Computed values

According to PBEsol on HSE06 geometries, Ca on Zr's site next to Cl on O's site in monoclinic ZrO2 (P21/c) (charge -2, spin 1/2, on the O site with 3 Zr at a mean 2.09 Å, about C1 symmetry, nucleus: Zr with 7 O at 2.06 to 2.29 Å, 5.56 Å from the atom with the most spin) (remark: hardly checked against measurements for such a metal; much of the isotropic part may be the PAW potential's error; the isotropic part is numerically unsure by about 3 MHz; the orbital term is left out, and may be large; the isotropic part lacks core polarization) has an isotropic ⁹¹Zr hyperfine coupling a of -6.24 MHz.